compound	system	theory	remark	result
He/h-BN (one atom on a free-standing monolayer with a single N vacancy)	the relaxed defect's two sides differ, and one is called the upper, at the transition state for passing through	r2SCAN+rVV10	-	E_def(sheet) 1.07 eV; total m_spin 1 Bohr magnetons
one Ru atom on free-standing monolayer 1H-TaS2 with O in place of one S of the upper face	at the transition state for passing through	rev-vdW-DF2	-	sheet distortion energy (E_dist) 3.73 eV
one Pt atom on free-standing monolayer 1H-MoS₂ with O substituting both S atoms of one column	at the transition state for passing through	r2SCAN+rVV10	-	sheet distortion energy (E_dist) 7.18 eV
one lithium atom on an unsupported 1H-WS₂ monolayer with a pair of sulfur vacancies stacked directly above one another in the two faces	at the transition state for passing through	r2SCAN+rVV10	the path crosses beside the opening	sheet distortion energy (E_dist) 2.45 eV
one Au atom on free-standing monolayer 1H-WS2 with one W vacancy	at the transition state for passing through	r2SCAN+rVV10	-	sheet distortion energy (E_dist) 0.55 eV
Au adatom on free-standing 1L 1H-MoSe₂ with one top-face Se atom exchanged for O	at the transition state for passing through	r2SCAN+rVV10	-	sheet distortion energy (E_dist) 5.96 eV
one In atom on defect-free freestanding single-layer 1H-MoSe₂	at the transition state for passing through	r2SCAN+rVV10	-	sheet distortion energy (E_dist) 6.30 eV
one Cs atom on unsupported monolayer h-BN with a di-vacancy defect	at the transition state for passing through	r2SCAN+rVV10	-	sheet distortion energy (E_dist) 3.57 eV